Q: What does DFT (r2SCAN) give for F trapped at a vacancy of Hf in HfC in Fm-3m (F next to 5 Hf and 1 C, host C displaced off the lattice sites, including the vacancy's formation, F taken from HF with release of H2, removed Hf referred to the pure element) (remark: not checked against measurements)?
A: The solution energy E_sol excluding zero-point energy is 6.52 eV and the zero-point-corrected energy of solution ΔE_sol is 6.45 eV.